FeS₄V₂ (space group C2/m)
functional: HSE
conduction-band effective mass along the lightest axis: 0.89 m_0
largest principal electron effective mass: 7.0 m_0
conduction-band density-of-states effective mass: 3.4 m_0
effective density of states in the conduction band at 300 K: 1.6e+20 cm⁻³
hole effective mass m_p*: 1.5 m_0
effective mass of holes m_h along the lowest-mass direction: 0.83 m_0

AgCd₂GaO₄ (space group I-42m)
functional: HSE06+SOC
conduction-band effective mass along the lightest axis: 0.21 m_0
largest principal electron effective mass: 0.23 m_0
conduction-band density-of-states effective mass: 0.22 m_0
effective density of states in the conduction band at 300 K: 2.5e+18 cm⁻³
hole effective mass m_p*: 3.0 m_0
effective mass of holes m_h along the lowest-mass direction: 2.1 m_0